formula, symmetry, system, method, remark, result
neutral Sc atom interacting with a neutral Nb atom in vacuum, -, "lowest electronic state found, relative to the separated-atom limit", scalar-relativistic MP2, not checked against measurements, potential energy of interaction with the atoms 0.9 Å apart 185.3 eV; potential energy of interaction with the atoms 1 Å apart 115.8 eV; potential energy of interaction with the atoms 1.1 Å apart 72.22 eV; potential energy of interaction with the atoms 1.2 Å apart 44.47 eV; potential energy of interaction with the atoms 1.3 Å apart 26.39 eV; potential energy of interaction with the atoms 1.8 Å apart -1.136 eV
wurtzite Al₀.₇₅Sc₀.₂₅N alloyed with In at 16.7% of the cation sites, -, "no applied stress, one SQS realization with cell contents Al₂₈Sc₁₂In₈N₄₈, uniformly poled (one domain)", r2SCAN+rVV10, not checked against measurements, elastic tensor component C11 299 GPa; elastic tensor component C12 140 GPa; elastic tensor component C13 123 GPa; elastic tensor component C33 246 GPa; elastic tensor component C44 89 GPa
amorphous Si3N4 with 4.3 NH2 and 4.3 NH per nm², -, "reaction [CHO2]* + MoO2Cl2 → Cl* + [CHO2]MoO2Cl at a full inhibitor layer of HCOOH (bound by HCOOH + NH2* → CHO2* + NH3; 4.3 per nm²), less one molecule per cell,, 1.16 nm² cell", ωB97M-V//r2SCAN+rVV10, not checked against measurements; its edge-sharing tetrahedra may be unusually reactive; one patch of a glass that a learned potential made; the slab has a lower form, "ΔE, separated reactants → adsorbed products -0.13 eV"
quartz (silica), P3₂21, "native Si interstitial, charge state +4", r2SCAN, such values missed their lab check; an unsure alignment, "mean O 1s BE shift vs. defect-free bulk in the initial-state approximation (2 atoms 1.9 Å from the defect centre, lower-valued of 2 groups at this distance) 3.72 eV; initial-state chemical shift of the oxygen 1s binding energy, referenced to the perfect lattice, for the atom with the higher value of 2 distinct kinds lying 1.9 Å from the centre of the defect 3.85 eV; ΔEB(O 1s) w.r.t. perfect bulk (initial-state approx., 1 atom, 2.0 Å from defect center) 3.78 eV; ΔEB(O 1s) w.r.t. perfect bulk (initial-state approx., 1 atom, 3.6 Å from defect center) 3.14 eV; mean O 1s BE shift vs. defect-free bulk in the initial-state approximation (2 atoms 3.8 Å from the defect centre, lower-valued of 2 groups at this distance) 5.60 eV; oxygen 1s initial-state chemical shift in binding energy, referenced to the perfect lattice and averaged over the 2 atoms in the higher-valued of 2 distinct sets lying 3.8 Å from the centre of the defect 5.67 eV"
amorphous InGaZnO4, -, "O atom (neighbours Ga at 1.83 Å (which has 4 O), Zn at 1.98 Å (5 O), In at 2.04 Å (5 O)), defect-free, quenched sample 3", r2SCAN ΔSCF, not checked against measurements; a learned potential made the glass, O 1s core-level binding energy shift relative to the O average in the defect-free film -0.02 eV
Mo(110) (clean surface), -, "reaction MoO2Cl2 → MoOCl2* + O* at a full inhibitor layer of thiophene (bound by thiophene → C4H4S*; 2.6 per nm²), in-plane cell area 1.54 nm²", r2SCAN+rVV10, -, shorter active Mo-O distance in the transition state 2.10 angstrom; longer of the two Mo-O distances involved in the reaction at the transition state 3.15 angstrom
gaseous ZnCl2(NH3), -, name: amminedichlorozinc, ωB97M-V without VV10//ωB97X-D3(BJ), -, μ 6.17 D
gaseous MoClBr3, -, name: tribromochloromolybdenum, ωB97M-V//ωB97X-D3(BJ), -, proportion of Mo 4d character in the extra electron's orbital in the optimised anion structure 62 %; proportion of Br 4p character in the extra electron's orbital in the optimised anion structure 30 %; proportion of Cl 3p character in the extra electron's orbital in the optimised anion structure 4 %; RMS radius of the excess-electron orbital in the relaxed anion 1.9 angstrom
Si (silicon), Fd3̄m, "ordered alloy with boron at a site fraction x = 1/8 on the silicon sublattice, Si₇B (P4̄3m), uncharged cell, stretched in the [111] direction with all other strains free to relax", r2SCAN, -, length of the most stretched Si–B bond at 12.5% tensile strain 2.261 angstrom; length of the most stretched Si–B bond at 15% tensile strain 2.343 angstrom; length of the most stretched Si–B bond at 17.5% tensile strain 2.478 angstrom; length of the most stretched Si–B bond at 18.2% tensile strain 2.538 angstrom; length of the most stretched Si–B bond at 18.8% tensile strain 2.574 angstrom; length of the most stretched Si–B bond at 19.4% tensile strain 2.656 angstrom
aqueous half-reaction [MoO3F2(H2O)]²⁻ + H⁺ + e⁻ ⇌ [MoOF2(OH)3]²⁻, -, -, ωB97M-V/C-PCM//B3LYP-D4 with no outer waters, the same calculation in ωB97M-V/SMD missed its lab check, E⁰ vs. standard hydrogen electrode 0.25 V
wurtzite Ga₀.₇₅Sc₀.₂₅N alloyed with Lu at 8.33% of the cation sites, -, "no applied stress, one SQS realization with cell contents Ga₃₂Sc₁₂Lu₄N₄₈, uniformly poled (one domain)", HSE06, not checked against measurements, elastic tensor component C11 283 GPa; elastic tensor component C12 139 GPa; elastic tensor component C13 120 GPa; elastic tensor component C33 230 GPa; elastic tensor component C44 80 GPa
nitrogen substituting for oxygen together with added hydrogen near the amorphous Al₂O₃/amorphous InGaZnO₄ interface, -, 2.7 Å into the a-InGaZnO₄ from interface 2, HISS, one site in one model; includes a wider rearrangement of the stack; an unsure charge correction; its depth differs with its charge; not checked against measurements, "energy required to remove the H atom to a free neutral atom at fixed defect charge +3 4.47 eV; energy required to remove the H atom to a free neutral atom at fixed defect charge +2 3.52 eV; energy required to remove the H atom to a free atom, with the Fermi level at the VBM of amorphous InGaZnO₄ 6.07 eV; energy released on binding a free H atom, with the Fermi level at mid-gap of amorphous InGaZnO₄ 4.47 eV"
Co(iPr-amd)2 adsorbed on Si-terminated CoSi2(111), -, "iPr-amd: N,N'-diisopropylacetamidinate", r2SCAN+rVV10//rev-vdW-DF2, "the same calculation in rev-vdW-DF2 missed its lab check; may be bound too weakly, as this method favours another spin", "adsorption energy, with more negative values meaning stronger binding -2.73 eV; formation energy (reference phases: Co(s), CH₄(g), NH₃(g), H₂(g)) 13.85 eV"
an O vacancy in amorphous In-Zn oxide (In:Zn = 1:3), -, "153-atom sample no. 7, Fermi level at the conduction band minimum, against ½O2", HISS, a learned potential made the glass; not checked against measurements, "ΔEf of the most stable configuration among the sites, q = +2 1.99 eV; ΔEf of the most stable configuration among the sites, q = 0 2.06 eV"
"K/1T-HfSe₂ monolayer with one upper-face Se monovacancy (one K atom, no substrate)", -, activated state for permeation through the membrane, r2SCAN+rVV10, -, "vertical displacement from the sheet midplane, upward positive 0.16 angstrom; q_Bader(K) 0.72 e; shortest potassium–selenium distance 2.91 angstrom; shortest potassium–hafnium distance 2.92 angstrom; deformation energy of the sheet 3.66 eV"
"Si-doped m-ZrO₂ (P21/c, 12.5% of cation sites) with layer-by-layer dopant filling of adjacent cation planes normal to the polar phase's c axis", -, fully relaxed Zr₂₈Si₄O₆₄ supercell, HSE06, not checked against measurements; the monoclinic phase is strongly distorted, pseudocubic short-axis length 5.025 angstrom; second-longest pseudocubic lattice parameter 5.143 angstrom; longest pseudocubic lattice parameter 5.375 angstrom
"(Y, Ta) co-doped CaTiO₃ perovskite (1 Y and 1 Ta on Ti sites per 8 f.u.)", -, "lowest in energy of the arrangements tried, cell shape and volume relaxed, space group P1", r2SCAN+rVV10, not checked against measurements, average Ca bond length 2.447 angstrom; shortest Ca bond length 2.272 angstrom; ECN of Ca 7.1; maximum atomic displacement of Ca relative to its ideal position 0.34 angstrom; average Ti bond length 1.949 angstrom; shortest Ti bond length 1.824 angstrom
gaseous SiI(NMe2)2⁺, -, "singlet, cation of: bis(dimethylamido)iodosilicon", ωB97X-D3(BJ), -, zero-point energy 4.638 eV
AlNi₂V, Fm3̄m, -, r2SCAN, not checked against measurements; the lattice has imaginary phonons at 295 K in one or more functionals, "SF, summed over both spins 27.5 Å⁻²; average carrier speed at the Fermi level 2.87 ×10⁵ m/s; density of states at the Fermi level 0.740 states/(eV atom)"
wurtzite gallium nitride, -, Ag interstitial defect, r2SCAN, this charge state isn't settled, nearest-neighbor Ag-N distance (charge state +2) 2.07 angstrom
the reaction Sc(MeCp)3* → Sc(cyclo[C(CH2)CHCHCHCH])(MeCp)2* + H* on Al/Sc-terminated Al3Sc(111), -, -, harmonic transition-state theory on r2SCAN+rVV10//rev-vdW-DF2, the same calculation in rev-vdW-DF2 missed its lab check on barriers; a bond is so stretched that an adsorbate may be little more than its pieces, "log10(k_rev/s⁻¹) at 300 °C, per site at unit coverages 0.8"
amorphous In-Ga-Zn oxide (In:Ga:Zn = 2:1:2), -, "O atom (bonded to 2 In and 2 Zn at 1.94 to 2.45 Å), defect-free, quenched sample 1", r2SCAN, "such values missed their lab check; a learned potential made the glass; the sign means little, as η is near 1", oxygen-17 quadrupolar coupling C_Q -0.79 MHz; asymmetry ηQ of the quadrupole coupling tensor 0.98
wurtzite AlN with Hf on 8.33% of the cation sites and C on 8.33% of the anion sites, -, "stress-free, one quasi-random Al44Hf4C4N44 cell", LDA, the same calculation in r2SCAN+rVV10 missed its lab check, thickness coupling coefficient kt² 11.6 %
adlayer of NiCp on Ni-terminated δ-Ni2Si(100) (axes b < a < c), -, slab cell with a surface area of 1.05 nm², r2SCAN+rVV10//rev-vdW-DF2, not checked against measurements; lies above a mixture of thinner and denser layers in rev-vdW-DF2, "ΔEf per adsorbate at 2.9 nm^-2 vs. Ni(s), CH₄(g), H₂(g), mean 5.41 eV"
tetragonal polymorph of HfO₂ (P42/nmc) with 6.25% of its cation sites taken by La and 6.25% by Nb, -, "epitaxially strained to the (001) plane of the polar phase at -2% biaxial strain, in its own lowest-energy orientation, single Hf₂₈La₂Nb₂O₆₄ SQS", r2SCAN, "not checked against measurements; the tetragonal cell is distorted, and is tetragonal only on average", pseudocubic short-axis length 4.969 angstrom; second-longest pseudocubic lattice parameter 5.171 angstrom; longest pseudocubic lattice parameter 5.332 angstrom
baddeleyite-type hafnium oxide, -, "substitutional N impurity at the O site, C1-symmetric defect at the 3-fold O site, q = +2", HSE06 at r2SCAN's lattice, -, N–O bond length at the defect 1.382 angstrom
InP (F-43m) with C on 1.56% of the P sites (3.1×10²⁰ cm⁻³), -, "periodic array of neutral dopants, at the undoped r2SCAN+rVV10 lattice, no spin-orbit coupling", TASK on r2SCAN geometries, not checked against measurements, "EV(doped) − EV(undoped) with the host cores aligned 0.030 eV; remaining spectral weight at the top of the valence band 99 %; C contribution to the valence band maximum 1.8 %; change in CBM energy due to doping, with the host atom cores as reference -0.052 eV; band-unfolding weight of the CBM state 95 %; C contribution to the conduction band minimum 2.0 %"
one Pt atom filling a single Ti vacancy 1.0 Å beneath the Si-terminated (111) facet of TiSi₂ (C54), -, "crystal axes a, b, c in order of increasing length", RPBE on rescaled rev-vdW-DF2 geometries, the same calculation in rev-vdW-DF2 missed its lab check on pure metals; the clean surface is partly reconstructed, Pt_Ti defect formation energy with chemical potentials from solid Pt and solid Ti 0.14 eV; segregation energy E_seg with respect to the same type of site at a depth of 4.7 Å (negative if this site is favoured) -1.20 eV
the reaction Hf(NH)I2* → Hf(HI)NI* on Hf/N-terminated HfN(100), -, -, RPBE//rev-vdW-DF2, this method puts whole depositions too far uphill; the program warned about an electronic state, reaction energy at infinite separation of the adsorbed species 2.45 eV
O vacancy near the interface of HfO₂ on SiO₂ on Si(110), -, "2.2 Å into the amorphous SiO2 from interface 2, the first interface of SiO2 with HfO2, at a site bonded to 1 Hf + 1 Si", HISS, one site in one model; shallow levels aren't counted, stable defect charge state q from VBM to CBM of Si 0.00 e
one added water molecule (whole or as two hydroxyls) in amorphous In-Zn oxide (In:Zn = 5:1), -, "at a site beside a void where it rests at charge 0 as two hydroxyls, with O bonded to In at 2.25 Å, In at 2.33 Å, In at 2.36 Å, and O bonded to In at 2.18 Å, In at 2.28 Å, In at 2.35 Å, Fermi level at the conduction band minimum, against water vapour", HSE06, "a learned potential made the glass; not checked against measurements, and a related check on crystals missed; without dispersion; one site in one model", ΔEf (charge 0) -1.37 eV
bare Co(0001) slab, -, "surface Co atom (bonded to 9 Co, and to C of the adsorbate; 0.1 Å above the adsorbate-free surface's top heavy atom; one of 2 alike) beside reacted RuCp2 (split into C10H9Ru (on Co) and H (on Co)), 1.19 nm⁻² coverage", PBEsol ΔSCF on r2SCAN+rVV10 geometries, "its lab check passed, but had no case like this; its calibration, in a metal, may not carry over; other products may be lower; about the mean of a spin-split line", Co 2p3/2 XPS peak position on a Fermi-referenced binding-energy scale calibrated with one measured line 778.14 eV